Q: What does r²SCAN give for LaZnGa [P63mc, no. 186]?
A: The shortest Zn–Ga bond length is 2.66 Å and the shortest La–Ga bond length is 3.12 Å.

Q: What does r²SCAN give for MnCo4Ga3 [Pmmm, no. 47]?
A: The shortest Co–Ga bond length is 2.43 Å and the shortest Mn–Co bond length is 2.48 Å.

Q: What does r2SCAN+rVV10 give for C8H10Br3NO8Pb [P-1, no. 2]?
A: The shortest Pb–O bond length is 2.35 Å.

Task: estimate the r²SCAN result for Ru5CuGa6 [Immm, no. 71].
Answer: shortest Ru–Ga bond length 2.52 Å and shortest Cu–Ga bond length 2.65 Å

Q: What does r²SCAN give for La2Pd2Pb [P4/mbm, no. 127]?
A: The distance between nearest palladium atoms is 2.80 Å, the shortest La–Pd bond length is 2.98 Å and the shortest Pd–Pb bond length is 3.18 Å.

Q: What does r2SCAN+rVV10 give for Rb2Au2ThSe4 [C2/m, no. 12]?
A: The shortest Au–Se bond length is 2.59 Å, the shortest Th–Se bond length is 2.94 Å and the shortest Rb–Se bond length is 3.39 Å.

Q: What does r²SCAN give for La3FeC3 [Cmcm, no. 63]?
A: The shortest Fe–C bond length is 1.81 Å and the shortest La–C bond length is 2.54 Å.

Task: estimate the r2SCAN+rVV10 result for Rb2LiBaBr5 [Cmc21, no. 36].
Answer: shortest Li–Br bond length 2.44 Å, shortest Ba–Br bond length 3.13 Å and shortest Rb–Br bond length 3.38 Å

Q: What does r²SCAN give for Ti2WCu [Fm-3m, no. 225]?
A: The shortest Ti–Cu bond length is 2.69 Å and the shortest Ti–W bond length is 2.69 Å.

Q: What does r2SCAN+rVV10 give for C16H13BrN4O4S [P-1, no. 2]?
A: The shortest C–H bond length is 1.08 Å, the shortest O–N bond length is 1.23 Å, the shortest C–N bond length is 1.29 Å, the distance between nearest carbon atoms is 1.38 Å, the shortest O–S bond length is 1.44 Å and the shortest C–Br bond length is 1.90 Å.

Task: estimate the r2SCAN+rVV10 result for manganese diselenide (MnSe2) [Cmce, no. 64].
Answer: shortest Mn–Se bond length 2.48 Å

Task: estimate the r²SCAN result for V2Mn2Ga [Pm, no. 6].
Answer: shortest V–Mn bond length 2.52 Å, distance between nearest vanadium atoms 2.55 Å, shortest V–Ga bond length 2.59 Å and shortest Mn–Ga bond length 2.60 Å